We ran optB88-vdW on B4NPSb2 (R3m, rhombohedral) (P = 1 GPa) and found that its density of states within about 0.2 eV of the Fermi level is 0.067 states/eV per atom.
We ran HSEsol on titanium orthosilicate (P-421m, tetragonal) (with the lattice vectors of GeSiO4) and found that its calculated band gap is 3.34 eV.
We ran PET-MAD-S 1.6 (machine-learned potential) on InSc2YN4 (I4/mmm, tetragonal) and found that its lowest optical phonon at the zone centre (negative if imaginary) is 161.7 cm⁻¹.
When Zn2SrGe2 (I4/mmm, tetragonal) (+1% strain applied along the [100] axis) is calculated with SevenNet-l3i5 (machine-learned potential), the volume is 21.2 Å³ per atom.